With DFT (r2SCAN), we obtain for Sr_La (18-fold site) in La2CoPd3Ge4 [P4mm] (1 in every 8 substituted) a substitution energy of 1.07 eV.